{"compound": "(101) face of alpha-cristobalite SiO2 carrying 4.9 hydroxyls per square nanometre as single silanols", "system": "C atom (in C12H33N4Ti; bonded to 3 H and N; one of 4 alike) of reacted Ti(NEtMe)4 (turned into C12H33N4Ti (with H from the slab, on O)), 0.61 nm⁻² coverage", "method": "HSE06 ΔSCF on r2SCAN+rVV10 geometries", "remark": "not checked against measurements; other products may be lower", "core-level C 1s binding-energy shift (relative to C bonded to 3 H and N in gaseous Ti(NEtMe)4) [eV]": -0.11}